HSE06 run on NiPt₃Se₈ (space group R3̄m, No. 166), Au_Pt, 1 in 12 finished: near-Fermi-level density of states (DOS, window half-width ≈ 0.4 eV) = 0.195 states/eV per atom
HSE06 run on VO (space group P4/nmm), neutral H interstitial, 32-atom cell (remark: doubtful: the cells may differ in a second way, such as a distortion that only some of them made, so their differences needn't come from the stated change) finished: near-Fermi-level density of states (DOS, window half-width ≈ 0.4 eV) = 0.112 states/eV per atom
PBEsol run on Al₅Cu (space group P6̄m2, No. 187), neutral Cu_Al (site 2 of 3), 24-atom cell finished: near-Fermi-level density of states (DOS, window half-width ≈ 0.4 eV) = 0.405 states/eV per atom
r2SCAN run on Sn₃Ru₂Fe (space group Imma, No. 74) finished: near-Fermi-level density of states (DOS, window half-width ≈ 0.4 eV) = 0.466 states/eV per atom, spin polarization near the Fermi level = -26.29 %, maximum spin magnetic moment on a single atom = 2.849 μB
LDA run on B1 zirconium mononitride, Ce_Zr, 1 in 16 finished: near-Fermi-level density of states (DOS, window half-width ≈ 0.4 eV) = 0.378 states/eV per atom
r2SCAN run on AlZn₄Au₃Sr₂ (space group C222, No. 21), Ga_Au (5-fold site), 1 in 9 (remark: doubtful: the cells may differ in a second way, such as a distortion that only some of them made, so their differences needn't come from the stated change) finished: near-Fermi-level density of states (DOS, window half-width ≈ 0.4 eV) = 0.417 states/eV per atom
BEEF-vdW run on Sn₂Ta (space group P3₂12, No. 153) finished: near-Fermi-level density of states (DOS, window half-width ≈ 0.4 eV) = 0.434 states/eV per atom
PBEsol run on Mg4RhPd2Ag (space group R-3m), neutral Ag vacancy, 32-atom cell finished: near-Fermi-level density of states (DOS, window half-width ≈ 0.4 eV) = 0.403 states/eV per atom
r2SCAN run on PtIr₆Fe (space group P4/mmm, No. 123), Ru_Ir (next to 2 Fe, 8 Ir and 2 Pt), 1 in 24 (remark: doubtful) finished: near-Fermi-level density of states (DOS, window half-width ≈ 0.4 eV) = 1.021 states/eV per atom, spin polarization near the Fermi level = 14.11 %, total spin moment per cell = 11.53 μB, maximum spin magnetic moment on a single atom = 3.215 μB
HSE12s run on Ga₄NAs₃ (space group Amm2, No. 38), neutral Va_Ga (next to 2 N), 32-atom cell finished: near-Fermi-level density of states (DOS, window half-width ≈ 0.4 eV) = 0.241 states/eV per atom
PBEsol run on Pt₃Yb (space group Pm3̄m, No. 221) finished: near-Fermi-level density of states (DOS, window half-width ≈ 0.4 eV) = 4.464 states/eV per atom, Voigt–Reuss–Hill shear modulus = 77.55 GPa, modulus of elasticity (Hill average) = 205.2 GPa, C11 = 270.5 GPa, C12 = 154.9 GPa, C44 = 94.42 GPa
HSE06 run on Si₆CSn₄Ge (space group P1, No. 1) finished: near-Fermi-level density of states (DOS, window half-width ≈ 0.4 eV) = 0.025 states/eV per atom
HSE06 run on Hf₅Si₃ (space group P6₃/mcm, No. 193), Fe_Si, 8.33% Fe finished: near-Fermi-level density of states (DOS, window half-width ≈ 0.4 eV) = 0.370 states/eV per atom, spin polarization near the Fermi level = -2.00 %, total spin moment per cell = 2.844 μB, maximum spin magnetic moment on a single atom = 2.977 μB
PBEsol run on Al₈Ir₄Ru₁₁CoTi₈ (space group I4mm, No. 107) finished: near-Fermi-level density of states (DOS, window half-width ≈ 0.4 eV) = 0.305 states/eV per atom
r2SCAN run on ZnCo₂Y₂ (space group P4/mbm, No. 127), neutral Co_Y, 30-atom cell finished: near-Fermi-level density of states (DOS, window half-width ≈ 0.4 eV) = 0.774 states/eV per atom, spin polarization near the Fermi level = -35.41 %, total spin moment per cell = 13.29 μB, maximum spin magnetic moment on a single atom = 1.986 μB
r²SCAN+D3(BJ) run on Pd5Zn2Si (space group Pbam) finished: near-Fermi-level density of states (DOS, window half-width ≈ 0.4 eV) = 0.266 states/eV per atom